{"formula": "pristine Ru(0001)", "case": "surface Ru atom (bonded to H and 9 Ru; level with the adsorbate-free surface's top heavy atom; one of 2 alike) beside reacted SiH2(NMe2)2 (split into C4H13N2Si (on Ru) and H (on Ru)), at a coverage of 0.99/nm²", "xc": "r2SCAN+rVV10", "remark": "other products may be lower", "bond length Ru-H [Å]": 1.92, "shortest bond length Ru-Ru [Å]": 2.57, "longest bond length Ru-Ru [Å]": 2.73}
{"formula": "a-InGaZnO₄ (cooling rate 3 K/ps)", "case": "In atom (bonded to 5 O; 3.02 Å from the defect) at an O vacancy (charge 0; the missing O was bonded to 2 In, 1 Ga and 1 Zn; nearest metals Zn at 1.5 Å, In at 1.9 Å, Ga at 2.1 Å, In at 3.0 Å and Ga at 3.6 Å)", "xc": "DFT (r2SCAN)", "remark": "not checked against measurements; a learned potential made the glass; includes a lasting rearrangement of the glass; with the core hole its sign may differ", "initial-state In 1s binding-energy shift (relative to its element's mean in the defect-free film) [eV]": 0.20, "initial-state In 1s binding-energy shift (relative to the same atom without the defect) [eV]": 0.20}
{"formula": "gas-phase negative ion formation via e⁻ + SiFBr₂ → SiFBr + Br⁻", "xc": "PBE0-D3(BJ)//ωB97X-D3(BJ)", "remark": "not checked against measurements", "thermochemical threshold energy at 0 K [eV]": -1.00}
{"formula": "amorphous HfO₂ with 6.7 OH per 100 Å² of surface", "case": "reaction Ru(tmm)(CO)3 → Ru(tmm)(CO)2* + CO (Ru(tmm)(CO)3 = tricarbonyl(trimethylenemethane)ruthenium) at a full inhibitor layer of butylphosphonic acid (bound by BuPO3H2 + OH* → PC4H10O3* + H2O; 3.3 per nm²), less one molecule per cell,, 10 Pa gas pressure, 1.19 nm² cell", "xc": "transition-state theory on HSE06-D3(BJ)//r2SCAN+rVV10", "remark": "not checked against measurements; an unconfirmed saddle; one patch of a glass that a learned potential made; with estimated vibrations", "log10 of the net rate per site in s⁻¹, ignoring competing reactions (150 °C)": -17.0, "log10 of the net rate per site in s⁻¹, ignoring competing reactions (250 °C)": -13.8, "log10 of the net rate per site in s⁻¹, ignoring competing reactions (350 °C)": -11.7}
{"formula": "GeO₂ in the amorphous state", "case": "reaction Ge-O + H2 → Ge-H + H-O of one molecule with one Ge-O bond, at a typical Ge–O–Ge linkage of 126°, breaking bond 1.74 Å, target Ge bonded to 4 O, leaving O to 2 Ge", "xc": "r2SCAN+rVV10", "remark": "this method missed its lab check on reaction energies; a learned potential made the glass; reducing the cations instead may be far more favourable", "free energy of reaction (each gas at 1 bar, 25 °C) [eV]": 0.83, "free energy of reaction (each gas at 1 bar, 400 °C) [eV]": 1.30, "free energy of reaction (each gas at 1 bar, 900 °C) [eV]": 1.94}
{"formula": "CuAl2", "sg": "I4/mcm", "case": "O trapped at a vacancy of Cu, O next to 4 Al", "xc": "DFT (r2SCAN)", "shortest O-Al distance [Å]": 1.90, "distance of O from the nearest ideal Al site (an occupied one) [Å]": 1.73, "distance of O from the nearest vacated Cu site [Å]": 2.9}
{"formula": "an antiparallel bilayer of PtS2 sliding from AbC AcB to AbC BaC stacking", "case": "sites lettered from the bottom, anions in capitals", "xc": "r2SCAN+rVV10", "remark": "not checked against measurements", "2D elastic constant C11 of one layer [N/m]": 96.4, "2D elastic constant C12 of one layer [N/m]": 26.7}
{"formula": "a-Al₂O₃ functionalized with OH at 7.2 groups/nm²", "case": "N atom (bonded to H, and to O and 2 Al of the surface) of intact adsorbed NH, at a coverage of 0.90/nm²", "xc": "HSE06 ΔSCF on r2SCAN+rVV10 geometries", "remark": "not checked against measurements; one small patch, and a learned potential made the glass; the surface is metastable, as it has a lower form; at best metastable, as a reacted form is lower; a bond of the surface opens", "core-level N 1s binding-energy shift (relative to N bonded to 3 H in gaseous NH3) [eV]": -0.72}